Simulation summary

Compound, Case, Method, Remark, Result
β-Si3N4(0001) surface with 6.0 Cl atoms and 6.0 NH groups per nm², "reaction Cl* + aniline → NHPh* + HCl, A = 1.50 nm² per cell", optB88-vdW//r²SCAN+rVV10, not checked against measurements, "reaction energy from the separated reactants to the adsorbed products -0.05 eV; reaction energy including product desorption, relative to the separated reactants 0.29 eV; net reaction energy with reactants and products at infinite separation and the surface annealed 0.18 eV; product desorption energy 0.34 eV"
direct dissociation of CF* to adsorbed C and adsorbed F over Rh(211), -, rev-vdW-DF2, not checked against measurements, ΔE_rxn (species adsorbed separately) -0.61 eV
reaction CH3C(CH3)CHC(CH3)CH3* → Hdmpd* + H* on Ru(10-11), "Hdmpd: 2,4-dimethyl-1,3-pentadiene", rev-vdW-DF2, not checked against measurements, ΔE_rxn (species adsorbed separately) -0.75 eV
amorphous SiO2 with 4.1 OH per nm², "reaction O-H* + SiH3(nBu) → O-SiH2(nBu)* + H2 (SiH3(nBu) = butylsilane), 1.45 nm² cell", HSE06-D3(BJ)//r²SCAN+rVV10, not checked against measurements; one patch of a glass that a learned potential made; the slab has a lower form, "reaction energy from the separated reactants to the adsorbed products -1.40 eV; reaction energy including product desorption, relative to the separated reactants -1.35 eV; product desorption energy 0.05 eV"
Langmuir–Hinshelwood step Ti(C2H5)I3* + H* → TiI3* + C2H6* on the Al-terminated (110) face of γ-TiAl, -, rev-vdW-DF2, this method puts whole depositions too far uphill, ΔE_rxn (species adsorbed separately) -0.03 eV
amorphous HfO2 with 6.7 OH per nm², "reaction Hf(NMe2)4 → HfC8H24N4(H)* (in which the surface's O-H bond parts, with what it took from the surface in brackets; Hf(NMe2)4 = tetrakis(dimethylamido)hafnium) at a full inhibitor layer of chlorotrimethylsilane (bound by SiMe3Cl + H* → SiC3H9* + HCl; 2.5 per nm²), less one molecule per cell,, 1.19 nm² cell", optB88-vdW//r²SCAN+rVV10, "not checked against measurements; a product has no bond to the surface, and might desorb; one patch of a glass that a learned potential made", reaction energy from the separated reactants to the adsorbed products -1.35 eV
"Mo (110), bare", "reaction [C6H17N2Si]* + Mo(NtBu)2(NMe2)2 → NMe2* + [C6H17N2Si]Mo(NtBu)2(NMe2)* (Mo(NtBu)2(NMe2)2 = bis(tert-butylimido)bis(dimethylamido)molybdenum) at a full inhibitor layer of bis(dimethylamino)dimethylsilane (bound by SiMe2(NMe2)2 → SiC6H17N2* + ½ H2; 2.0 per nm²), A = 1.54 nm² per cell", r²SCAN+rVV10, not checked against measurements, reaction energy from the separated reactants to the adsorbed products 0.85 eV
hydrogenated amorphous SiCN with 39 atomic percent hydrogen (simulated as Si36N22C28H54), "reaction Si-H + H2 → Si-H + H2 of one molecule with one Si-H bond, scissile bond 1.48 Å, one site picked for a low-lying TS, Si reaction center bound to 1 H and 3 C, departing H bound to 1 Si", r²SCAN on r²SCAN+rVV10 geometries, "the same calculation in r2SCAN+rVV10 missed its lab check on reaction energies; the glass is a bond-switching model; an exchange, so it measures only a rearrangement of the glass", "reaction energy (relative to the gas-phase molecule and pristine glass, by-product in the gas phase, negative if exothermic) 0.00 eV"
the reaction SiHCl3* → SiHCl2* + Cl* on Si-terminated NbSi2(10-12), -, rev-vdW-DF2, not checked against measurements, ΔE_rxn (species adsorbed separately) -1.12 eV
the reaction SiI2* → SiI* + I* on Si-terminated ZrSi2(021) (axes c < a < b), -, r²SCAN+rVV10//rev-vdW-DF2, not checked against measurements, ΔE_rxn (species adsorbed separately) -1.22 eV
reaction Co(iPr-amd)2* + H* → Co(iPr-amd)* + HiPr-amd* on Si-terminated CoSi2(111), "HiPr-amd: N,N'-diisopropylacetamidine, iPr-amd: N,N'-diisopropylacetamidinate", rev-vdW-DF2, this method puts whole depositions too far uphill, ΔE_rxn (species adsorbed separately) -2.46 eV
elementary step Zn(C2H5)* → Zn* + C2H5* on the (111) surface of nickel, -, optB88-vdW//rev-vdW-DF2, this method puts whole depositions too far uphill, ΔE_rxn (species adsorbed separately) 0.12 eV
amorphous Al2O3 with 7.2×10¹⁴ OH/cm², "reaction [C4H4N]* + MoCl5 → Cl* + [C4H4N]MoCl4 at a full inhibitor layer of pyrrole (bound by pyrrole + OH* → C4H4N* + H2O; 2.7 per nm²), A = 1.11 nm² per cell", optB88-vdW//r²SCAN+rVV10, not checked against measurements; one patch of a glass that a learned potential made; the slab has a lower form, "reaction energy from the separated reactants to the adsorbed products -0.04 eV; reaction energy including product desorption, relative to the separated reactants 0.38 eV"
*Al(CH3)I2 → *AlI2 + *CH3 on the Al-terminated (110) facet of Al3Ta, -, optB88-vdW//rev-vdW-DF2, this method puts whole depositions too far uphill, ΔE_rxn (species adsorbed separately) 0.47 eV
the reaction BO* → B* + O* on Si-terminated TaSi2(10-12), -, rev-vdW-DF2, not checked against measurements; the surface itself rearranges, ΔE_rxn (species adsorbed separately) -0.63 eV
Ir(CH2CHCH2)2(CH2CHCH) dissociation into Ir(CH2CHCH2)2 and CH2CHCH on the Si-terminated (011) surface of IrSi (lattice axes b < a < c), -, optB88-vdW//rev-vdW-DF2, this method puts whole depositions too far uphill, ΔE_rxn (species adsorbed separately) -0.62 eV